* amorphous InGaZnO4 with a low mass density of 5.24 g cm⁻³, O atom (bonded to 1 In, 1 Ga and 1 Zn; 3.48 Å from the defect) at an O vacancy holding one H (charge +1; as H on metal; the missing O was bonded to 2 Ga and 2 Zn; nearest metals Ga at 1.8 Å, Ga at 1.9 Å, Zn at 2.6 Å, Zn at 3.3 Å and Zn at 3.6 Å): r2SCAN (remark: such values missed their lab check; a learned potential made the glass) ¹⁷O QCC (C_Q) 4.95 MHz, asymmetry ηQ of the quadrupole coupling tensor 0.27